DFT results

Crystal & System & Functional & Remark & Result \\
\hline
the reaction NH3* → NH2* + H* on Mo(110) precovered with 3.6 Br per nm² & 1.12 nm² cell & harmonic transition-state theory on rev-vdW-DF2 & this method missed its lab check on clean surfaces' barriers; any barrier to entering the layer is left out & base-10 logarithm of the reaction probability per incident gas molecule at 300 °C, if not blocked by the layer -0.1 \\
the reaction Cu(acac)2* → Cu(acac)* + acac* on Al-terminated θ-CuAl2(001) precovered with 1.1 acac per nm² & 1.83 nm² cell, acac: acetylacetonate & harmonic transition-state theory on rev-vdW-DF2 & this method missed its lab check on clean surfaces' barriers; the barrier may be far too high, as the path may not begin at the reactant's lowest pose; the surface itself rearranges; may be too fast, as any rise to the separated fragments isn't counted & base-10 logarithm of the reaction probability per incident gas molecule at 300 °C, if not blocked by the layer 0.0 \\
reaction Ru(C2H5)Cp(CO)2* → RuCp(CO)2* + C2H5* on Ru(0001) precovered with 3.8 NH per nm² & 1.59 nm² surface supercell & harmonic transition-state theory on RPBE//rev-vdW-DF2 & may be too fast, as any rise to the separated fragments isn't counted & base-10 logarithm of the reaction probability per incident gas molecule at 300 °C, if not blocked by the layer -14.7 \\
the reaction RhCl(CO)2* → Rh(CO)2* + Cl* on Rh(111) precovered with 6.0 Cl per nm² & 1.01 nm² cell & harmonic transition-state theory on rev-vdW-DF2 & this method missed its lab check on clean surfaces' barriers; any barrier to entering the layer is left out; no saddle, and the path may rise further; may be too fast, as any rise to the separated fragments isn't counted & base-10 logarithm of the reaction probability per incident gas molecule at 300 °C, if not blocked by the layer -4.5 \\
the reaction SiCl2* → SiCl* + Cl* on Si-terminated C54-TiSi2(111) precovered with 17.6 Si per nm² & 1.36 nm² cell & harmonic transition-state theory on rev-vdW-DF2 & this method missed its lab check on clean surfaces' barriers; the layer has a lower arrangement that the search missed; the surface itself rearranges; the layer rearranges into a lower form than its reference; the search may have missed a lower arrangement of the layer & log10 of the fraction of gas-phase collisions with the surface that lead to reaction at 300 °C 0.0 \\
HCHO* → HCO* + H* on Ir(111) precovered with 13.6 F/nm² & 1.03 nm² surface supercell & harmonic transition-state theory on RPBE//rev-vdW-DF2 & any barrier to entering the layer is left out & base-10 logarithm of the reaction probability per incident gas molecule at 300 °C, if not blocked by the layer -4.5 \\